Calculated properties

SrBaSb (space group I4/mmm) by DFT-PBEsol → atomic volume 38 Å³/atom
Mn3N (space group P6322) by DFT (r2SCAN) → net magnetic moment μ 2.3 μ_B/atom
Rb2TeCl4I2 (space group I4/m) by DFT (r2SCAN) → hole effective mass m_h* harmonically averaged over directions 1.380 mₑ, Hill shear modulus 4.68 GPa, aggregate Young's modulus Y (VRH) 12.06 GPa, elastic modulus C11 16.13 GPa, elastic modulus C12 3.77 GPa
BaRu2SiP (space group I4mm) by PET-OMat-S (machine-learned potential) → bulk modulus B 75 GPa